formula & space group & theory & density of states within about 0.2 eV of the Fermi level [states/eV per atom] \\
\hline
trigonal Ru7IrNi2 & P3m1, no. 156 & r²SCAN & 0.904 \\